V2OH2F2 (#15) was studied in LDA, where its net magnetization equals 0.57 μB per atom.
The point defect F_i (q = 0) in 2H-NiAgO2 (#194) (32-atom cell) was studied in HSE (remark: doubtful: the cells may differ in a second way, such as a distortion that only some of them made, so their differences needn't come from the stated change), where its largest local magnetic moment (spin contribution) equals 1.685 μB.
Within r²SCAN+SOC, the point defect Pt_Rh (q = 0) in Pt3Rh2 (#139) (45-atom cell) is found to have an average DOS within approximately ±0.4 eV of the Fermi level of 1.462 states/eV per atom.
Within PBEsol+DMFT, the point defect Pb_Al in D03 AlFe3 (25% Pb) is found to have a long-time d-shell moment in the paramagnet (maximum over sites) of 2.423 μB and a maximum equal-time d-shell moment of 2.674 μB.
Hf substituting for Zr (next to 12 Zn and 4 Zr) in ScZr3Zn8 (P3m1) (1 in 9) was studied in LDA (remark: doubtful: it includes the strain energy of another functional's geometry), where its ΔE_sub equals 0.18 eV.
Within HLE17, the point defect Ag_Sn in SnCa2Te3 (#12) (1 in 5) is found to have a calculated largest energy gap near the Fermi level of 1.971 eV and a calculated electronic gap between occupied and empty levels of 0.000 eV.
A sheet of CdAt2 (R-3m) (1 layer) was studied in GGA-PBEsol, where its CBM depth below vacuum equals 3.90 eV.
the Al2Cu4Sr3(110) surface (#12) (16.0 Å film) was studied in SG4 (remark: doubtful: it includes the strain energy of another functional's geometry), where its surface energy σ equals 1.05 J/m2.
the ZnSiO3(11-20) surface (#160) (11.0 Å film) was studied in optPBE-vdW, where its CBM depth below vacuum equals 4.32 eV.
the Pt2Ir2La2P3(100) surface (#119) (8.2 Å film) was studied in HSE, where its calculated E_gap equals 0.00 eV.
The point defect Rh_Sc in Sc4C3 (#220) (1 in 16) was studied in r²SCAN, where its ΔE_sub equals 2.45 eV.
Within MS-PBEl, Sn2CdPbSe4 (#47) is found to have a formation energy of -0.40 eV/atom.